We ran HSE06-D3(BJ)//r²SCAN+rVV10 on the reaction [C2H3O2]* + Ru(tmm)(CO)3 → [C2H3O2]Ru(tmm)(CO)2* + CO (Ru(tmm)(CO)3 = tricarbonyl(trimethylenemethane)ruthenium) at a full inhibitor layer of acetic acid (bound by AcOH + OH* → C2H3O2* + H2O; 3.4 per nm²) on amorphous WO3 with 4.1 OH per nm² (a model of tungsten's native oxide) (1.46 nm² cell) (remark: not checked against measurements; an unconfirmed saddle; one patch of a glass that a learned potential made) and found that its apparent activation energy relative to the separated reactants is 1.22 eV and its activation energy Ea referenced to the adsorbed state is 2.09 eV.